First-principles data

Task: estimate the HSE06 result for the complex formed by a P vacancy and Mg on the Ga site in GaP (charge -3, spin 1/2, about Cs symmetry, nucleus: P with 4 Ga at 2.35 to 2.51 Å, 2.51 Å from the atom with the most spin, mean of 2 alike).
Answer: net spin on the atom (in its Voronoi cell) 0.081 electrons, net s spin on the atom (in its PAW sphere) 0.012 electrons, net p spin on the atom (in its PAW sphere) 0.035 electrons and net d spin on the atom (in its PAW sphere) 0.003 electrons